Calculated properties

DFT (PBEsol) predicts that orthorhombic Mg6Zn5In (Imm2) (remark: doubtful: it includes the strain energy of another functional's geometry) has an energy of mixing from MgIn and MgZn in the P-6m2 structure of -12.61 meV/atom.